Simulation summary

[r²SCAN] ordered In0.5Ga0.5P in P-4m2, 4 + 4 superlattice: volume per atom = 22.9 Å^3/atom